Simulation summary

Crystal; Symmetry; System; Functional; Computed bandgap energy [eV]; expt.
Zr3Sn(1 1 1) surface; #221; slab thickness = 10.2 Å; v2-sregTM; 0.00; bulk Zr3Sn (A15, Pm-3n): band gap 0 eV (a metal, no gap)
BaAgI3(0 0 1) surface; #12; slab thickness = 5.1 Å; hybrid DFT (HSE06); 4.09; -
La2BiS; #166; -; hybrid DFT (HSE06); 0.00; -
Bi3InS6(0 1 0) surface; #11; slab thickness = 8.0 Å; hybrid DFT (HSE06); 2.10; -
LiMgPtSb(1 1 0) surface; #216; slab thickness = 9.1 Å; rMS-RPBEl; 0.00; -
TaAuAg(1 1 0) surface; #129; slab thickness = 6.0 Å; r2SCAN+SOC; 0.00; -
K2TlPO4; #44; -; HISS; 5.61; -
In2PbF4; #139; -; DFT (LDA); 0.69; -
Ti2Co3Ir3; R-3m; -; SOGGA; 0.00; -
In2Cu2Sn; C2/c; -; hybrid DFT (HSE06); 0.00; -
Hf2ZrNi; #62; -; BEEF-vdW; 0.00; -
Fe6Co; -; slab cut parallel to the (11-20) plane, ~10 Å slab cut parallel to {321} of the cubic parent structure, with Mn occupying the outermost Fe sites; hybrid DFT (HSE06); 0.00; -
Y3C2; -; slab cut parallel to the (11-20) plane, thickness ≈ 7 Å, Lu substituted for the outermost Y; DFT-PBEsol; 0.00; -
SrCuSn2; -; (001) film, about 9 Å thick, with Pb for the outermost Sn; HSE12s; 0.00; -
AlBAs2; #160; -; HISS; 1.61; -
Mg3CdHg4Se8; C2; -; hybrid DFT (HSE06); 1.96; -
Ni2InBi3; #132; -; DFT (r2SCAN); 0.00; -
CaSc4Pd5; -; slab cut parallel to the (110) plane, slab thickness of about 9 Å, indexed in the ordered cell, Ca atoms nearest the surface replaced with Ba; HSE12s; 0.00; -
MgNb2Rh3(1 1 0) surface; #123; slab thickness = 4.1 Å; HISS; 0.00; -
Mg4HfZrFe2Rh8; #139; -; DFT (r2SCAN); 0.00; -
Cs2TlH3F6; C2/m; -; RS-DDH; 8.68; -
Hf3Co4Ge2Si2; #71; -; hybrid DFT (HSE06); 0.00; -
Ti3Co2Cu3(10-10) surface; #189; slab thickness = 11.2 Å; hybrid DFT (HSE06); 0.00; -
SiSn(1 0 0) surface; #5; 3.8 Å layer with hydrogen surface passivation; hybrid DFT (HSE06); 3.86; -
Ca3IrAl3Si2; #189; -; HISS+SOC; 0.00; -
Pt2NiSi4(11-20) surface; #166; slab thickness = 7.5 Å; HISS; 0.00; -
MgRuRhSi(1 1 0) surface; #216; slab thickness = 10.5 Å; BEEF-vdW; 0.00; -
Y2TeSe; P4mm; (110) surface, 5.8 Å film; hybrid DFT (HSE06); 0.00; -
BaN6; P21/m; (010) surface, 4.3 Å film; hybrid DFT (HSE06); 4.78; -
Sc5GeTe5(1 0 0) surface; #12; slab thickness = 12.1 Å; SG4; 0.00; -
BaNiF6(11-20) surface; #166; slab thickness = 11.0 Å; SG4; 1.19; -
ScPd2In7(1 0 0) surface; #139; slab thickness = 9.0 Å; BEEF-vdW; 0.00; -